Calculated properties

compound & system & method & remark & result \\
\hline
amorphous oxide of Ga and Zn in the atomic ratio 1:5 & O atom (bonded to 4 Zn; 3.59 Å from the defect) at an O vacancy (charge +2; the missing O was bonded to 1 Ga and 3 Zn; nearest metals Zn at 1.8 Å, Zn at 2.1 Å, Zn at 2.3 Å, Ga at 2.5 Å and Zn at 3.2 Å) & HSE06 on r²SCAN geometries & such values missed their lab check; a learned potential made the glass & nuclear quadrupole coupling constant C_Q of ¹⁷O -1.98 MHz \\
amorphous oxide of Ga and Zn in the atomic ratio 2:1 & O atom (bonded to 3 Ga and 1 Zn; to 2 Ga and 1 Zn without the defect; 2.80 Å from the defect) at interstitial H (charge -1; as a hydroxyl; nearest metals Ga at 2.4 Å, Ga at 2.6 Å, Ga at 2.9 Å, Zn at 3.0 Å and Ga at 3.1 Å) & HSE06 on r²SCAN geometries & such values missed their lab check; a learned potential made the glass; metals trap two of the electrons & nuclear quadrupole coupling constant C_Q of ¹⁷O 2.34 MHz \\
glassy Ga2O3 & O atom (bonded to 3 Ga; 3.14 Å from the defect) at an O vacancy holding one H (charge -1; as H on metal; the missing O was bonded to 3 Ga; nearest metals Ga at 1.5 Å, Ga at 1.8 Å, Ga at 2.2 Å, Ga at 3.3 Å and Ga at 3.4 Å) & r2SCAN & such values missed their lab check; a learned potential made the glass; metals trap two of the electrons & nuclear quadrupole coupling constant C_Q of ¹⁷O 4.94 MHz; asymmetry η_Q of the quadrupole coupling tensor 0.45 \\
glassy In2O3 & O atom (bonded to 4 In; 3.11 Å from the defect) at interstitial H (charge -1; as H on metal; nearest metals In at 1.9 Å, In at 2.0 Å, In at 2.8 Å, In at 3.0 Å and In at 3.3 Å) & HSE06 on r²SCAN geometries & such values missed their lab check; a learned potential made the glass; usually not the lowest form at this charge & nuclear quadrupole coupling constant C_Q of ¹⁷O -2.27 MHz \\
amorphous In-Ga oxide (In:Ga = 2:1) & O atom (bonded to 4 In at 2.08 to 2.33 Å), defect-free, quenched sample 8 & LAK on r²SCAN geometries & such values missed their lab check; a learned potential made the glass & nuclear quadrupole coupling constant C_Q of ¹⁷O 2.82 MHz \\
amorphous oxide of In and Zn in the atomic ratio 1:5 & O atom (bonded to 3 In and 1 Zn; 3.20 Å from the defect) at an O vacancy (charge 0; the missing O was bonded to 1 In and 3 Zn; nearest metals Zn at 1.7 Å, Zn at 1.7 Å, Zn at 1.7 Å, In at 2.5 Å and In at 3.4 Å) & r2SCAN & such values missed their lab check; a learned potential made the glass & nuclear quadrupole coupling constant C_Q of ¹⁷O 3.02 MHz; asymmetry η_Q of the quadrupole coupling tensor 0.43 \\
amorphous oxide of In and Zn in the atomic ratio 2:1 & O atom (bonded to 1 In and 3 Zn at 1.94 to 2.30 Å), sample 6, generated by quenching, no defect introduced & r²SCAN with semicore states & such values missed their lab check; a learned potential made the glass & nuclear quadrupole coupling constant C_Q of ¹⁷O -2.78 MHz \\
amorphous oxide of In and Ga in the atomic ratio 1:1 & O atom (bonded to 2 In and 1 Ga; 3.06 Å from the defect) at an O vacancy (charge 0; the missing O was bonded to 1 In and 2 Ga; nearest metals In at 1.3 Å, Ga at 1.6 Å, In at 3.5 Å, Ga at 3.5 Å and Ga at 3.5 Å) & HSE06 on r²SCAN geometries & such values missed their lab check; a learned potential made the glass; includes a lasting rearrangement of the glass & nuclear quadrupole coupling constant C_Q of ¹⁷O 6.29 MHz \\
amorphous In-Ga-Zn oxide (In:Ga:Zn = 3:2:1) & O atom (bonded to 2 In and 1 Ga; 2.63 Å from the defect) at an O vacancy with two H 2.1 and 4.1 Å away (charge +2; as one H on metal and a hydroxyl; the missing O was bonded to 1 In and 2 Ga; the metals nearest to the vacant site are Ga at 2.4 Å, In at 2.5 Å, Ga at 2.6 Å, In at 3.2 Å and In at 3.3 Å) & LAK on r²SCAN geometries & such values missed their lab check; a learned potential made the glass & nuclear quadrupole coupling constant C_Q of ¹⁷O 4.93 MHz \\
glassy InGaZnO4 & O atom (bonded to 2 In and 1 Ga; to 2 In, 1 Ga and 1 Zn without the defect; 2.52 Å from the defect) at an O vacancy with one H 4.1 Å away (charge -1; as H on metal; the missing O was bonded to 2 Ga and 1 Zn; the metals nearest to the vacant site are In at 2.0 Å, In at 2.1 Å, In at 2.4 Å, Ga at 2.8 Å and Ga at 3.5 Å) & HSE06 on r²SCAN geometries & such values missed their lab check; a learned potential made the glass; it may ionize in a larger cell; metals trap two of the electrons, and in HSE06 such forms are almost never as stable as charge +1 & nuclear quadrupole coupling constant C_Q of ¹⁷O 5.72 MHz \\
amorphous oxide of In and Zn in the atomic ratio 5:1 & O atom (bonded to 4 In at 2.10 to 2.33 Å), sample 4, generated by quenching, no defect introduced & r²SCAN with semicore states & such values missed their lab check; a learned potential made the glass & nuclear quadrupole coupling constant C_Q of ¹⁷O 1.66 MHz \\
amorphous oxide with a metal composition of In:Ga:Zn = 4:1:1 & O atom (bonded to 3 In and 1 Ga; 2.39 Å from the defect) at interstitial H (charge -1; as a hydroxyl; nearest metals In at 2.6 Å, In at 2.7 Å, In at 2.8 Å, Zn at 3.2 Å and In at 3.2 Å) & HSE06 on r²SCAN geometries & such values missed their lab check; a learned potential made the glass; it may ionize in a larger cell; metals trap two of the electrons, and in HSE06 such forms are almost never as stable as charge +1 & nuclear quadrupole coupling constant C_Q of ¹⁷O -5.02 MHz \\
amorphous oxide with a metal composition of In:Ga:Zn = 2:1:3 & O atom (bonded to 2 Ga and 1 Zn; 3.36 Å from the defect) at interstitial H (charge -1; as a hydroxyl; nearest metals Zn at 2.3 Å, Zn at 2.3 Å, Zn at 2.5 Å, Zn at 2.6 Å and Zn at 2.8 Å) & LAK on r²SCAN geometries & such values missed their lab check; a learned potential made the glass; metals trap two of the electrons, and in HSE06 such forms are almost never as stable as charge +1; includes a lasting rearrangement of the glass & nuclear quadrupole coupling constant C_Q of ¹⁷O 4.58 MHz \\
amorphous oxide with a metal composition of In:Ga:Zn = 3:1:1 & O atom (bonded to 2 In and 2 Zn; 2.74 Å from the defect) at an O vacancy with one H 3.4 Å away (charge -1; as H on metal; the missing O was bonded to 2 In, 1 Ga and 1 Zn; the metals nearest to the vacant site are In at 1.9 Å, In at 1.9 Å, In at 2.5 Å, Zn at 2.5 Å and Ga at 3.3 Å) & LAK on r²SCAN geometries & such values missed their lab check; a learned potential made the glass; metals trap two of the electrons, and in HSE06 such forms are almost never as stable as charge +1 & nuclear quadrupole coupling constant C_Q of ¹⁷O 2.15 MHz \\
amorphous oxide with a metal composition of In:Ga:Zn = 1:3:2 & O atom (bonded to 1 In, 1 Ga and 2 Zn; 2.93 Å from the defect) at an O vacancy (charge 0; the missing O was bonded to 1 In and 2 Ga; nearest metals Ga at 1.6 Å, Ga at 1.8 Å, In at 2.5 Å, Ga at 3.0 Å and Zn at 3.2 Å) & r2SCAN & such values missed their lab check; a learned potential made the glass; the sign means little, as η is near 1 & nuclear quadrupole coupling constant C_Q of ¹⁷O 2.15 MHz; asymmetry η_Q of the quadrupole coupling tensor 0.99 \\
amorphous In-Ga-Zn oxide (In:Ga:Zn = 2:1:1) & O atom (bonded to 2 In and 1 Ga; 2.55 Å from the defect) at an O vacancy with one H 2.1 Å away (charge -1; as H on metal; the missing O was bonded to 2 In and 1 Ga; the metals nearest to the vacant site are Ga at 1.5 Å, In at 1.7 Å, In at 2.3 Å, Ga at 3.8 Å and In at 3.9 Å) & r2SCAN & such values missed their lab check; a learned potential made the glass; metals trap two of the electrons, and in HSE06 such forms are almost never as stable as charge +1 & nuclear quadrupole coupling constant C_Q of ¹⁷O 5.65 MHz; asymmetry η_Q of the quadrupole coupling tensor 0.23 \\
amorphous oxide with a metal composition of In:Ga:Zn = 10:1:1 & O atom (bonded to 4 In at 2.03 to 2.50 Å), sample 6, generated by quenching, no defect introduced & LAK on r²SCAN geometries & such values missed their lab check; a learned potential made the glass & nuclear quadrupole coupling constant C_Q of ¹⁷O -2.65 MHz \\
amorphous oxide of In and Zn in the atomic ratio 1:2 & O atom (bonded to 1 In and 3 Zn at 1.94 to 2.12 Å), sample 3, generated by quenching, no defect introduced & r²SCAN with semicore states & such values missed their lab check; a learned potential made the glass & nuclear quadrupole coupling constant C_Q of ¹⁷O -1.58 MHz \\
amorphous oxide with a metal composition of In:Ga:Zn = 2:1:2 & O atom (bonded to 1 In and 2 Zn; 3.87 Å from the defect) at an O vacancy (charge +2; the missing O was bonded to 1 In, 1 Ga and 1 Zn; nearest metals Ga at 1.9 Å, Zn at 2.0 Å, In at 2.6 Å, Ga at 3.3 Å and Ga at 3.3 Å) & LAK on r²SCAN geometries & such values missed their lab check; a learned potential made the glass; includes a lasting rearrangement of the glass & nuclear quadrupole coupling constant C_Q of ¹⁷O 5.42 MHz \\
amorphous oxide of In and Ga in the atomic ratio 1:2 & O atom (bonded to 2 In and 1 Ga; 3.88 Å from the defect) at interstitial H (charge +1; as a hydroxyl; nearest metals Ga at 2.4 Å, In at 2.8 Å, Ga at 2.8 Å, In at 3.0 Å and Ga at 3.1 Å) & r2SCAN & such values missed their lab check; a learned potential made the glass & nuclear quadrupole coupling constant C_Q of ¹⁷O 5.65 MHz; asymmetry η_Q of the quadrupole coupling tensor 0.40 \\
amorphous oxide of Ga and Zn in the atomic ratio 5:1 & O atom (bonded to 3 Ga; 3.65 Å from the defect) at an O vacancy (charge +2; the missing O was bonded to 3 Ga; nearest metals Ga at 2.2 Å, Ga at 2.3 Å, Ga at 2.4 Å, Ga at 2.9 Å and Ga at 3.3 Å) & r2SCAN & such values missed their lab check; a learned potential made the glass & nuclear quadrupole coupling constant C_Q of ¹⁷O 5.98 MHz; asymmetry η_Q of the quadrupole coupling tensor 0.45 \\
amorphous In-Ga oxide (In:Ga = 1:5) & O atom (bonded to 1 In and 2 Ga; 3.54 Å from the defect) at interstitial H (charge +1; as a hydroxyl; nearest metals Ga at 2.4 Å, Ga at 2.6 Å, Ga at 2.9 Å, Ga at 2.9 Å and In at 3.1 Å) & r2SCAN & such values missed their lab check; a learned potential made the glass; includes a lasting rearrangement of the glass & nuclear quadrupole coupling constant C_Q of ¹⁷O 2.24 MHz; asymmetry η_Q of the quadrupole coupling tensor 0.79 \\
amorphous oxide of Ga and Zn in the atomic ratio 1:1 & O atom (bonded to 2 Ga and 1 Zn; 3.61 Å from the defect) at interstitial H (charge -1; as a hydroxyl; nearest metals Ga at 2.4 Å, Zn at 2.5 Å, Zn at 2.5 Å, Ga at 2.8 Å and Ga at 3.0 Å) & LAK on r²SCAN geometries & such values missed their lab check; a learned potential made the glass; metals trap two of the electrons & nuclear quadrupole coupling constant C_Q of ¹⁷O 3.98 MHz \\
amorphous oxide of In and Zn in the atomic ratio 1:3 & O atom (bonded to 4 Zn; 3.27 Å from the defect) at interstitial H (charge -1; as a hydroxyl; nearest metals Zn at 2.4 Å, Zn at 2.9 Å, In at 2.9 Å, Zn at 2.9 Å and In at 3.0 Å) & HSE06 on r²SCAN geometries & such values missed their lab check; a learned potential made the glass; it may ionize in a larger cell; metals trap two of the electrons, and in HSE06 such forms are almost never as stable as charge +1; includes a lasting rearrangement of the glass & nuclear quadrupole coupling constant C_Q of ¹⁷O 1.71 MHz \\
amorphous oxide with a metal composition of In:Ga:Zn = 2:3:1 & O atom (bonded to 2 In and 2 Ga at 1.90 to 2.30 Å), sample 6, generated by quenching, no defect introduced & LAK on r²SCAN geometries & such values missed their lab check; a learned potential made the glass & nuclear quadrupole coupling constant C_Q of ¹⁷O 2.82 MHz \\
amorphous oxide with a metal composition of In:Ga:Zn = 1:3:6 & O atom (bonded to 1 In and 3 Zn; 2.85 Å from the defect) at an O vacancy with one H 3.7 Å away (charge -1; as H on metal; the missing O was bonded to 1 Ga and 3 Zn; the metals nearest to the vacant site are Ga at 1.3 Å, Ga at 1.7 Å, Zn at 2.3 Å, Zn at 3.3 Å and Zn at 3.4 Å) & HSE06 on r²SCAN geometries & such values missed their lab check; a learned potential made the glass; metals trap two of the electrons, and in HSE06 such forms are almost never as stable as charge +1 & nuclear quadrupole coupling constant C_Q of ¹⁷O -2.44 MHz \\
amorphous In-Ga-Zn oxide (In:Ga:Zn = 5:1:6) & O atom (bonded to 2 Ga and 1 Zn; 1.93 Å from the defect) at interstitial H (charge -1; as a hydroxyl; nearest metals Zn at 2.6 Å, In at 2.7 Å, Ga at 2.8 Å, In at 2.9 Å and In at 2.9 Å) & r2SCAN & such values missed their lab check; a learned potential made the glass; it may ionize in a larger cell; metals trap two of the electrons, and in HSE06 such forms are almost never as stable as charge +1 & nuclear quadrupole coupling constant C_Q of ¹⁷O 4.82 MHz; asymmetry η_Q of the quadrupole coupling tensor 0.81 \\
amorphous oxide of Ga and Zn in the atomic ratio 1:2 & O atom (bonded to 1 Ga and 3 Zn; to 1 Ga and 2 Zn without the defect; 3.34 Å from the defect) at an O vacancy (charge 0; the missing O was bonded to 1 Ga and 3 Zn; nearest metals Zn at 1.7 Å, Zn at 1.8 Å, Zn at 1.9 Å, Ga at 3.0 Å and Zn at 3.2 Å) & r2SCAN & such values missed their lab check; a learned potential made the glass; includes a lasting rearrangement of the glass & nuclear quadrupole coupling constant C_Q of ¹⁷O -3.34 MHz; asymmetry η_Q of the quadrupole coupling tensor 0.62 \\
amorphous oxide with a metal composition of In:Ga:Zn = 1:1:2 & O atom (bonded to 1 In and 2 Ga; 2.96 Å from the defect) at interstitial H (charge +1; as a hydroxyl; nearest metals Zn at 2.4 Å, Zn at 2.6 Å, Ga at 2.6 Å, In at 2.8 Å and Ga at 2.8 Å) & r2SCAN & such values missed their lab check; a learned potential made the glass & nuclear quadrupole coupling constant C_Q of ¹⁷O 4.75 MHz; asymmetry η_Q of the quadrupole coupling tensor 0.61 \\
amorphous In-Ga oxide (In:Ga = 3:1) & O atom (bonded to 4 In; 3.13 Å from the defect) at an O vacancy holding two H (charge 0; as two H on metals; the missing O was bonded to 3 In and 1 Ga; nearest metals In at 2.1 Å, Ga at 2.2 Å, In at 2.3 Å, In at 2.4 Å and In at 3.3 Å) & r2SCAN & such values missed their lab check; a learned potential made the glass & nuclear quadrupole coupling constant C_Q of ¹⁷O -1.82 MHz; asymmetry η_Q of the quadrupole coupling tensor 0.50 \\
amorphous oxide with a metal composition of In:Ga:Zn = 4:2:3 & O atom (neighbours Ga at 1.81 Å (which has 4 O), Zn at 1.91 Å (4 O), In at 2.24 Å (5 O); 3.52 Å from the defect) at an O vacancy holding one H (charge -1; as H on metal; the missing O was bonded to 2 In and 2 Zn; nearest metals In at 1.7 Å, In at 2.1 Å, Zn at 2.3 Å, Zn at 2.3 Å and In at 3.2 Å) & r2SCAN & such values missed their lab check; a learned potential made the glass; metals trap two of the electrons, and in HSE06 such forms are almost never as stable as charge +1 & nuclear quadrupole coupling constant C_Q of ¹⁷O 5.19 MHz; asymmetry η_Q of the quadrupole coupling tensor 0.08 \\
amorphous oxide with a metal composition of In:Ga:Zn = 1:4:1 & O atom (bonded to 2 In and 2 Ga at 1.87 to 2.21 Å), sample 7, generated by quenching, no defect introduced & r²SCAN with semicore states & such values missed their lab check; a learned potential made the glass & nuclear quadrupole coupling constant C_Q of ¹⁷O -2.88 MHz \\